Task: estimate the r²SCAN result for tetragonal VLaO4 (I41/a).
Answer: shear modulus 48 GPa and elastic modulus 129 GPa

Task: estimate the r2SCAN+U result for monoclinic V2TiO5 (C2/c).
Answer: shear modulus 94 GPa and elastic modulus 245 GPa

Q: What does r2SCAN+rVV10 give for rhombohedral GaHgSbTe (R3m)?
A: The shear modulus is 22 GPa and the elastic modulus is 58 GPa.

Q: What does r²SCAN give for cubic GaZnMn6N2 (Fm-3m)?
A: The shear modulus is 73 GPa and the elastic modulus is 182 GPa.